Task: estimate the BEEF-vdW result for the (1 0 0) surface of triclinic Au$_3$Ge$_2$ in P$\bar{1}$, No. 2 (film 14.7 angstroms in thickness).
Answer: density of states within about 0.2 eV of the Fermi level 0.376 states/eV per atom

Q: What does HSE06 give for the (1 1 0) surface of monoclinic Mg$_2$Sc$_2$MnS$_6$ in C2/m, No. 12 (film 5.2 angstroms in thickness)?
A: The calculated band gap is 2.4 eV.

Task: estimate the HSEsol result for the (1 0 0) surface of tetragonal WFe$_2$Ni in I$\bar{4}$m2, No. 119 (film 3.6 angstroms in thickness).
Answer: calculated band gap 0.0 eV

Q: What does PBEsol give for a (0001) thin film of V$_4$Mo (slab thickness ca. 9 Å, Miller indices {111} in the underlying cubic lattice, Ti substitution at the outermost V positions)?
A: The mean distance to the nearest neighbour is 2.525 Å, the height between the outermost atoms is 7.839 Å and the distance from a replaced site to the nearest atom of the rest of the film is 2.618 Å.

Task: estimate the HSE06 result for CrNi5 in P-62m.
Answer: density of states within about 0.2 eV of the Fermi level 0.392 states/eV per atom, spin polarisation near the Fermi level -22.90 % and largest spin moment on one atom 2.952 μB

Task: estimate the optPBE-vdW result for Bi$_{\mathrm{Ge}}$ (next to 6 Hf and 3 Pd) in trigonal HfPdGe in P31m, No. 157 (site fraction 1/9) (remark: doubtful: it includes the strain energy of another functional's geometry).
Answer: substitution energy 2.0 eV

Q: What does r2SCAN+rVV10 give for Fe$_{\mathrm{Cr}}$ (site 2 of 2) in rhombohedral MgCr$_4$S$_8$ in R$\bar{3}$m, No. 166 (site fraction 1/8)?
A: The substitution energy is 1.3 eV.

Q: What does r2SCAN give for the (0 0 1) surface of orthorhombic IrIn$_2$O$_6$ in Pnnm, No. 58 (film 13.1 angstroms in thickness)?
A: The density of states within about 0.2 eV of the Fermi level is 0.521 states/eV per atom.

Task: estimate the PBEsol+D3 result for a 2D slab of rhombohedral CdAt$_2$ in R$\bar{3}$m, No. 166 (1-layer).
Answer: hole mass (harmonic mean over directions) 0.502 m_e

Q: What does r2SCAN give for tetragonal Pt$_8$Te in I4/mmm, No. 139?
A: The density of states within about 0.2 eV of the Fermi level is 0.902 states/eV per atom.

Task: estimate the r2SCAN result for Tl$_{\mathrm{In}}$ in rhombohedral La$_4$AuAg$_2$In in R$\bar{3}$m, No. 166 (site fraction 1/4).
Answer: lattice constant a 5.432 Å, lattice constant c 26.55 Å, mean distance from the doped site to its 14 nearest neighbours 3.549 Å and change in volume per atom 0.073 %

Task: estimate the r2SCAN result for a neutral Al vacancy in Al2S3 in I41md (40-atom cell).
Answer: net spin moment of the cell 1 μB and largest spin moment on one atom 0.333 μB

Task: estimate the MACE-MPA-0 (machine-learned potential) result for NaAgGa2Se4 in I-4.
Answer: volume 27 Å³ per atom

Q: What does r2SCAN give for Cs3RbPd2Se4 in Cm?
A: The volume is 32 Å³ per atom.

Task: estimate the r2SCAN result for V$_{\mathrm{In}}^{×}$ (site 3 of 4) in monoclinic In$_2$AlN$_3$ in Cm, No. 8 (36-atom supercell).
Answer: mean outward shift of the defect site's first shell of neighbours 0.084 Å and largest shift of a host atom 0.158 Å

Q: What does r2SCAN give for monoclinic MgZn$_5$SSe$_5$ in Pm, No. 6?
A: The formation energy is -1.0 eV per atom.

Q: What does SevenNet-l3i5 (machine-learned potential) give for orthorhombic SrCaMgPBi in Cmc2$_1$, No. 36?
A: The bulk modulus is 30 GPa.

Task: estimate the optB88-vdW result for InGa5AsSb5 in P2.
Answer: calculated gap between filled and empty levels 0.035 eV

Task: estimate the HSE06 result for monoclinic AgCdGaTeSe$_2$ in Cc, No. 9.
Answer: energy of mixing from AgCdGaTe3 and AgCdGaSe3 in the Cc structure 17.45 meV/atom

Q: What does HLE17 give for Ba5O4 in I4/m?
A: The density of states within about 0.2 eV of the Fermi level is 0.367 states/eV per atom.

Task: estimate the r2SCAN result for the (1 0 0) surface of tetragonal Sr$_6$InAl in I4/mmm, No. 139 (film 5.7 angstroms in thickness).
Answer: mean distance to the nearest neighbour 3.541 Å, distance between the film's outermost nuclei 2.984 Å and shortest distance between two atoms 3.308 Å

Task: estimate the PBEsol result for Sr$_{\mathrm{La}}$ in cubic LaPdSi in P2$_1$3, No. 198 (site fraction 1/8).
Answer: density of states within about 0.4 eV of the Fermi level 0.557 states/eV per atom

Q: What does r2SCAN give for P$_{\mathrm{As}}$ in tetragonal GaAlAsSb in P$\bar{4}$m2, No. 115 (site fraction 1/8)?
A: The lattice constant a is 4.181 Å, the lattice constant c is 11.76 Å, the mean distance from the doped site to its 4 nearest neighbours is 2.431 Å and the change in volume per atom is -0.698 %.

Task: estimate the TM result for triclinic Cu$_2$SnSiF$_{12}$ in P$\bar{1}$, No. 2 (remark: doubtful: it includes the strain energy of another functional's geometry).
Answer: formation energy -2.4 eV per atom

Task: estimate the PBEsol result for orthorhombic Pd$_2$AuCu$_2$ in Cmcm, No. 63.
Answer: calculated band gap 0.0 eV

Q: What does PBEsol give for Hg$_{\mathrm{Ga}}$ in tetragonal Ga$_2$S$_2$Se in I4$_1$md, No. 109 (site fraction 1/12)?
A: The calculated widest gap near the Fermi level is 2.062 eV and the calculated gap between filled and empty levels is 0.000 eV.

Task: estimate the MS-B86bl result for the (11$\bar{2}$0) surface of hexagonal Mg$_4$PtPdGe$_2$ in P$\bar{6}$m2, No. 187 (film 10.9 angstroms in thickness).
Answer: calculated band gap 0.0 eV

Task: estimate the WC result for tetragonal Cu$_8$Al in I4/mmm, No. 139.
Answer: calculated band gap 0.0 eV

Q: What does r2SCAN give for tetragonal HgZn$_4$STe$_4$ in I$\bar{4}$, No. 82?
A: The volume is 28 Å³ per atom.

Q: What does HSE06 give for hexagonal HfMn$_5$O$_6$ in P$\bar{6}$, No. 174 (remark: not the ground state)?
A: The calculated band gap is 0.0 eV.

Q: What does LDA give for the (1 0 0) surface of tetragonal Cs$_2$TlCl$_5$ in I4mm, No. 107 (film 19.3 angstroms in thickness)?
A: The calculated band gap is 2.3 eV.

Task: estimate the HSE06 result for the (1 1 0) surface of monoclinic TiGeO$_4$ in C2/m, No. 12 (film 7.0 angstroms in thickness).
Answer: surface energy 0.6 J/m²